At the r²SCAN+rVV10 level, HfI4 adsorbed on a full inhibitor layer of aniline (bound by aniline → C6H6N* + ½ H2; 2.7 per nm²) on clean W(110) (cell footprint 1.48 nm²) shows a minimum Hf(molecule)–N(inhibitor) distance of 2.07 Å, a h(Hf) of the precursor above the uppermost heavy atom of the unperturbed layer of 0.2 Å and a net Bader charge of the adsorbed molecule of -0.18 e.